DFT results

Al-terminated NiAl(100) slab with adsorbed cyclo[C(CH2CH3)CH2CH2CH2CH]
functional: rev-vdW-DF2
remark: this method missed its lab check on binding energies
free energy of adsorption with harmonic vibrational contributions at 200 °C and 10 Pa: -0.37 eV
free energy of adsorption with harmonic vibrational contributions at 300 °C and 10 Pa: -0.08 eV
free energy of adsorption with harmonic vibrational contributions at 400 °C and 10 Pa: 0.20 eV

C6H6 adsorbed on Rh(100)
functional: r2SCAN+rVV10//rev-vdW-DF2
remark: the same calculation in rev-vdW-DF2 missed its lab check on binding energies
free energy of adsorption with harmonic vibrational contributions at 200 °C and 10 Pa: -2.12 eV
free energy of adsorption with harmonic vibrational contributions at 300 °C and 10 Pa: -1.87 eV
free energy of adsorption with harmonic vibrational contributions at 400 °C and 10 Pa: -1.61 eV

Al(hfac)(CH3)2 adsorbed on Al/Cu-terminated θ-CuAl2(101), hfac: hexafluoroacetylacetonate
functional: rev-vdW-DF2
remark: this method missed its lab check on binding energies; some starts fell apart, so it may be short-lived
free energy of adsorption with harmonic vibrational contributions at 200 °C and 10 Pa: -0.18 eV
free energy of adsorption with harmonic vibrational contributions at 300 °C and 10 Pa: 0.15 eV
free energy of adsorption with harmonic vibrational contributions at 400 °C and 10 Pa: 0.47 eV

Al(EtCp)I2 adsorbed on Al-terminated Ni2Al3(10-11)
functional: optB88-vdW//rev-vdW-DF2
remark: the same calculation in rev-vdW-DF2 missed its lab check on binding energies; an adsorbate's ring lies on the surface, and has nearly left its metal; some starts fell apart, so it may be short-lived
free energy of adsorption with harmonic vibrational contributions at 200 °C and 10 Pa: -1.65 eV
free energy of adsorption with harmonic vibrational contributions at 300 °C and 10 Pa: -1.35 eV
free energy of adsorption with harmonic vibrational contributions at 400 °C and 10 Pa: -1.06 eV

RuF3 on the mixed aluminum/ruthenium-terminated RuAl (110) surface
functional: rev-vdW-DF2
remark: this method missed its lab check on binding energies
free energy of adsorption with harmonic vibrational contributions at 200 °C and 10 Pa: -3.85 eV
free energy of adsorption with harmonic vibrational contributions at 300 °C and 10 Pa: -3.54 eV
free energy of adsorption with harmonic vibrational contributions at 400 °C and 10 Pa: -3.24 eV

AlH2I adsorbed on Al-terminated D023-ZrAl3(110)
functional: r2SCAN+rVV10//rev-vdW-DF2
remark: the same calculation in rev-vdW-DF2 missed its lab check on binding energies
free energy of adsorption with harmonic vibrational contributions at 200 °C and 10 Pa: -1.20 eV
free energy of adsorption with harmonic vibrational contributions at 300 °C and 10 Pa: -0.93 eV
free energy of adsorption with harmonic vibrational contributions at 400 °C and 10 Pa: -0.66 eV

CH3 on η2-CuAl(001) with mixed Al/Cu termination (cell axes ordered b < c < a)
functional: rev-vdW-DF2
remark: this method missed its lab check on binding energies
free energy of adsorption with harmonic vibrational contributions at 200 °C and 10 Pa: -1.28 eV
free energy of adsorption with harmonic vibrational contributions at 300 °C and 10 Pa: -1.06 eV
free energy of adsorption with harmonic vibrational contributions at 400 °C and 10 Pa: -0.84 eV

cyclo[CH2CH2CH2CHCH] surface species on platinum (111)
functional: r2SCAN+rVV10//rev-vdW-DF2
remark: the same calculation in rev-vdW-DF2 missed its lab check on binding energies
free energy of adsorption with harmonic vibrational contributions at 200 °C and 10 Pa: -0.65 eV
free energy of adsorption with harmonic vibrational contributions at 300 °C and 10 Pa: -0.37 eV
free energy of adsorption with harmonic vibrational contributions at 400 °C and 10 Pa: -0.09 eV